Sc2ZrSe (#63) by DFT-r2SCAN -> ε′(633 nm) 4.5, imaginary relative permittivity (2nk) at 633 nm 17
La2Ir3CuSn4 (#115), 193Ir Mössbauer resonance by DFT-r2SCAN -> site-averaged isomer shift δ_IS (rel. to Ir metal) 0.10 mm/s
C11H10MoNO4Pt (#2) by r2SCAN+rVV10 -> m_h* at 18° from [1−1−1] 16 m₀, m_h* at 22° from [101] 32 m₀, m_h* at 11° from [11−1] 47 m₀
Y3Se4 (#12) by r2SCAN+rVV10 -> hyperbolic window width 0.08 eV, average interband dielectric loss factor ε″ over the 800–2500 nm band 2.5
Ca5MnP4 (#8) by DFT-HSE06 -> theoretical energy band gap 2.00 eV
C14H9BrN4O (C2/m) by r2SCAN+rVV10 -> electric field gradient V_zz at O -17.9 ×10²¹ V/m², oxygen electric field gradient (EFG) asymmetry parameter 0.23, absolute value of eQV_zz/h at the oxygen nucleus 11.1 MHz, highest zero-field quadrupole resonance frequency of the O nuclei 3.29 MHz, electric field gradient V_zz at Br 77.3 ×10²¹ V/m², bromine electric field gradient (EFG) asymmetry parameter 0.10
MnCr2MoO8 (#65) by r2SCAN+U -> hyperbolic window width 0.00 eV, average interband dielectric loss factor ε″ over the 800–2500 nm band 2.7
Rb2SrZn2O4 (C2/m) by r2SCAN shifted to the HSE06 gap -> refractive index (589 nm, nearly ⊥ ab plane) 1.80, refractive index at 589 nm in a direction 4° from the a axis 1.85, refractive index at 589 nm for light polarized along b 1.86
FeNiGe (#194) by DFT-r2SCAN -> modulus of rigidity (G) 52.2 GPa, E 142 GPa, Poisson ratio (ν) 0.36, calculated density 8.54 g/cm^3, bulk modulus B 170 GPa, elastic anisotropy (universal index) 1.1
Cu2CrSe4 (#111) by r2SCAN+rVV10 -> m_h* (ab plane) 0.47 m₀, hole effective mass along c 32 m₀
C5H9Cl5MoNO2 (P21) by r2SCAN+rVV10 -> density-of-states mass of conduction electrons 17 m₀, conduction-band effective DOS at room temperature 1.7e+21 cm^-3, energy separation to the next conduction band of the same spin 0.00 eV, energy offset to the CBM of the other spin channel 0.29 eV, density of states effective mass of holes 20 m₀, effective DOS N_v (T = 300 K) 2.3e+21 cm^-3
Ca3Al2Ge3O12 garnet by DFT-r2SCAN -> elastic tensor component C11 281 GPa, elastic tensor component C12 91.4 GPa, elastic tensor component C44 93.3 GPa
Rb2BaSnO4 (I-4) by DFT-r2SCAN -> ΔH_f -1.97 eV per atom
BaCa2Bi2 (P-3m1) by r2SCAN+rVV10 -> incompressibility 30 GPa
La3Rh2PtSn3 (#189) by DFT-r2SCAN -> number of 5d electrons per platinum atom in filled states 8.9, barycentre of the filled part of the Pt 5d band referenced to the Fermi energy -3.59 eV, number of 5s electrons per tin atom in filled states 1.3, barycentre of the filled part of the Sn 5s band referenced to the Fermi energy -7.51 eV, number of 5p electrons per tin atom in filled states 2.7, barycentre of the filled part of the Sn 5p band referenced to the Fermi energy -2.67 eV
TiNiRhGa (#119) by DFT-r2SCAN -> free-carrier plasma frequency 1.96 eV, RMS Fermi velocity 3.01 ×10⁵ m/s, figure of merit ρ_0λ 41.5 ×10⁻¹⁶ Ω m², smallest intraband plasma frequency 1.56 eV, Drude plasma energy (maximum over directions) 2.57 eV, figure of merit ρλ along the optimal transport axis 25.7 ×10⁻¹⁶ Ω m²